Calculated properties

Compound  System  Functional  Remark  Defect formation enthalpy with the Fermi energy at midgap [eV]  Stable charge state q at midgap E$_F$ [e]  Formation energy in the 0 charge state with the Fermi level at the valence band maximum [eV]
cubic yttrium oxide  gadolinium dopant on an yttrium site (Gd$_\text{Y}$), 24d site, coordinated by 6 O at 2.28 Å on average, elemental reservoirs  HSE  a hybrid suits this metal reservoir poorly; the guest's 4f shell is frozen; not checked against measurements  0.37  0.00  0.37